Simulation summary

Calculations on a substitutional Sb impurity at the In site in hexagonal InNi3 (1 out of 6) with PET-OMat-S (machine-learned potential) yield a substitutional energy of -0.4 eV.
With r²SCAN, we obtain for a substitutional Sn impurity at the Ga site (site 4 of 4) in Al2Ga4P3Sb3 (P3m1, no. 156) (1 out of 12) (remark: doubtful) a substitutional energy of 1.0 eV.
With LDA, we obtain for AlAu2 (I41/amd, no. 141) a volume per atom of 17 Å^3/atom.
Calculations on the (001) surface of Ba2P (Fd-3m) (13.1 Å film) with PBEsol yield a surface energy per unit area of 0.3 J/m^2.